Simulation summary

We ran DFT-LDA on Lu substituting for Ti in half-Heusler TiPtGe (F-43m) (1 in 8) (remark: doubtful) and found that its net μ_spin per cell is 0.011 μ_B and its maximum site-projected spin moment is 0.001 μ_B.
When neutral Va_Cd in sodalite-type Al6Cd4O12S (46-site supercell) is calculated with r²SCAN, the mean outward displacement of first-shell atoms from the defect site is 0.081 Å and the maximum host-atom displacement is 0.340 Å.
We ran MACE-MPA-0 (machine-learned potential) on the (11-20) surface of UPt (R-3m) (8.5 Å film) and found that its surface energy γ is 1.49 J/m².
We ran DFT-LDA on Sb_Se in ordered MoS0.5Se0.5Te (P1) (1/6 substitution) and found that its calculated largest E_g near the Fermi energy is 0.508 eV and its calculated gap between the highest occupied and lowest unoccupied levels is 0.000 eV.
We ran GGA-PBEsol on FeMn4Ti5 (P4/mmm) and found that its volume per atom is 12.7 Å³ per atom.
We ran r2SCAN+rVV10 on the (110) surface of Fr5Br2I3 (C2/m) (20.3 Å film) and found that its ionization energy is 5.34 eV.
We ran r2SCAN+rVV10 on I substituting for Te in Be2SeTe (I-42d) (1 in 16) (remark: doubtful: it includes the strain energy of another functional's geometry) and found that its substitution energy E_sub is 1.74 eV.
We ran HLE17 on the (11-20) facet of Sc2CSe (R3m) (5.6 Å thick film) and found that its ionization energy is 4.55 eV.